Relaxed structures from a DFT study of W substituting for Ru at the Σ3 (111)[1-10] symmetric tilt grain boundary in CsCl-type RuAl

They can include metastable forms and reference structures, such as a clean host or a free molecule. Learned potentials proposed many of the starting structures, and made any amorphous part.

A bicrystal and its third vector (Al56Ru55W), relaxed in r2SCAN:
112
Lattice="8.4373 0 0 4.2186 7.3069 0 0 -0.0001 25.0062" pbc="T T T"
Al 10.547 4.871 -0.001
Ru 2.109 0 1.149
Ru 4.218 3.654 1.165
Ru 8.438 3.654 1.165
Ru 10.547 7.306 1.165
Al 2.109 2.432 1.959
Al 6.328 2.436 1.956
Al 4.222 6.091 1.959
Al 8.434 6.091 1.959
Ru 4.222 1.22 2.603
Ru 8.433 1.22 2.603
Ru 6.328 4.867 2.603
Ru 10.547 4.871 2.6
Al 2.109 0 3.727
Al 4.217 3.655 3.764
Al 8.44 3.655 3.764
Al 10.547 7.305 3.764
Ru 2.11 2.437 4.484
Ru 6.329 2.436 4.485
Ru 4.218 6.088 4.484
Ru 8.439 6.089 4.483
Al 4.227 1.223 5.366
Al 8.43 1.222 5.365
Al 6.328 4.863 5.366
Al 10.547 4.872 5.374
Ru 2.11 0 6.193
Ru 4.209 3.66 6.26
Ru 8.448 3.66 6.26
Ru 10.547 7.295 6.26
Al 2.11 2.434 7.114
Al 6.328 2.436 7.092
Al 4.221 6.09 7.114
Al 8.436 6.09 7.113
Ru 4.213 1.215 8.003
Ru 8.443 1.215 8.003
Ru 6.328 4.879 8.003
Ru 10.547 4.872 8.078
Al 2.11 0 8.592
Al 6.328 0.003 8.763
Al 4.221 3.653 8.763
Al 8.436 3.653 8.763
Ru 6.329 2.436 9.737
Ru 2.11 2.271 10.011
Ru 4.363 6.173 10.011
Ru 8.294 6.173 10.011
Al 4.372 1.306 10.514
Al 8.286 1.307 10.514
Al 6.329 4.696 10.513
Al 10.547 4.872 10.591
W 2.11 0.001 11.199
Ru 4.189 3.672 11.385
Ru 8.469 3.672 11.386
Ru 10.548 7.272 11.385
Al 6.328 2.436 12.406
Al 2.11 2.466 12.598
Al 4.194 6.075 12.598
Al 8.464 6.076 12.598
Ru 2.109 0.001 13.582
Ru 6.328 0.03 13.713
Ru 4.244 3.639 13.713
Ru 8.412 3.64 13.714
Al 4.18 1.195 14.465
Al 8.476 1.196 14.466
Al 6.328 4.917 14.465
Al 10.547 4.872 14.508
Ru 6.328 2.436 15.058
Ru 2.11 2.456 15.161
Ru 4.201 6.08 15.162
Ru 8.455 6.079 15.161
Al 2.11 0 16.24
Al 4.218 3.655 16.29
Al 8.439 3.655 16.29
Al 10.547 7.306 16.29
Ru 4.218 1.218 17
Ru 8.439 1.218 17
Ru 6.329 4.873 17
Ru 10.547 4.872 17.044
Al 2.11 2.432 17.891
Al 6.328 2.436 17.878
Al 4.223 6.091 17.891
Al 8.434 6.091 17.891
Ru 2.11 0 18.752
Ru 6.328 0.003 18.772
Ru 4.221 3.652 18.772
Ru 8.435 3.652 18.772
Al 4.217 1.217 19.638
Al 8.439 1.217 19.638
Al 6.328 4.873 19.638
Al 10.547 4.871 19.656
Ru 2.109 2.434 20.52
Ru 6.328 2.436 20.518
Ru 4.22 6.09 20.52
Ru 8.436 6.09 20.52
Al 2.109 0 21.244
Al 6.328 0 21.257
Al 4.219 3.653 21.257
Al 8.437 3.653 21.257
Ru 4.218 1.217 22.398
Ru 8.438 1.217 22.398
Ru 6.328 4.871 22.398
Ru 10.547 4.871 22.401
Al 2.109 2.437 23.048
Al 6.328 2.435 23.048
Al 4.218 6.088 23.048
Al 8.438 6.088 23.048
Ru 2.109 0 23.839
Ru 6.328 -0.001 23.85
Ru 4.218 3.653 23.85
Ru 8.438 3.653 23.85
Al 4.221 1.219 25.003
Al 8.435 1.219 25.003
Al 6.328 4.869 25.003

A bicrystal and its third vector (Al28Ru27W), relaxed in r2SCAN:
56
Lattice="4.2186 0 0 0 7.3069 0.0063 0.0001 0.0215 25.0425" pbc="T T T"
Ru 2.11 0.001 1.145
Ru 0.001 3.657 1.163
Al 0.001 6.098 1.949
Al 2.11 2.434 1.953
Ru 0.001 1.228 2.599
Ru 2.11 4.871 2.589
Al 2.11 7.308 3.734
Al 0.001 3.658 3.767
Ru 2.11 2.439 4.48
Ru 0.001 6.09 4.472
Al 0.001 1.226 5.356
Al 2.11 4.866 5.362
Ru 2.11 7.301 6.212
Ru 0.001 3.661 6.274
Al 2.11 2.441 7.102
Al 0.001 6.094 7.09
Ru 0.001 1.221 7.999
Ru 2.11 4.885 8.053
Al 2.11 0.017 8.616
Al 0.001 3.671 8.794
Ru 2.11 2.33 9.866
Ru 0.001 6.217 10.138
Al 0.001 1.408 10.488
Al 2.11 4.688 10.539
W 2.11 7.267 11.26
Ru 0.001 3.697 11.456
Al 2.11 2.487 12.515
Al 0.001 6.087 12.704
Ru 2.11 0.059 13.614
Ru 0.001 3.667 13.792
Al 0.001 1.211 14.474
Al 2.11 4.954 14.525
Ru 2.11 2.495 15.113
Ru 0.001 6.111 15.221
Al 2.11 0.045 16.276
Al 0 3.693 16.345
Ru 0 1.257 17.018
Ru 2.11 4.915 17.063
Al 2.11 2.472 17.912
Al 0 6.134 17.929
Ru 2.11 0.044 18.788
Ru 0.001 3.692 18.814
Al 0 1.256 19.664
Al 2.11 4.914 19.682
Ru 2.11 2.474 20.55
Ru 0 6.131 20.554
Al 2.11 0.042 21.278
Al 0.001 3.693 21.295
Ru 0 1.258 22.43
Ru 2.11 4.914 22.43
Al 2.11 2.48 23.081
Al 0.001 6.129 23.083
Ru 2.11 0.044 23.871
Ru 0.001 3.697 23.886
Al 0.001 1.243 25.034
Al 2.11 4.893 25.033

A bicrystal and its third vector (Al14Ru13W), relaxed in r2SCAN:
28
Lattice="4.2186 0 0 2.1093 3.6535 0.0005 0.0001 0.0032 25.2577" pbc="T T T"
Ru 2.108 0.004 1.137
Al 2.108 2.439 1.925
Ru 4.217 1.222 2.575
Al 2.108 0.004 3.738
Ru 2.108 2.44 4.459
Al 4.217 1.222 5.305
Ru 2.108 0.004 6.261
Al 2.108 2.439 7.021
Ru 4.217 1.222 7.996
Al 2.108 0.004 8.729
Al 4.217 1.224 10.366
Ru 2.108 2.442 10.364
W 2.108 0.006 11.487
Al 2.108 2.441 12.93
Ru 2.109 0.007 13.847
Al 4.218 1.225 14.683
Ru 2.109 2.443 15.421
Al 2.109 0.007 16.494
Ru 4.218 1.225 17.244
Al 2.109 2.443 18.121
Ru 2.109 0.007 19
Al 4.218 1.225 19.87
Ru 2.109 2.443 20.749
Al 2.109 0.007 21.485
Ru 4.218 1.226 22.628
Al 2.109 2.444 23.28
Ru 2.109 0.009 24.078
Al 4.218 1.224 25.232
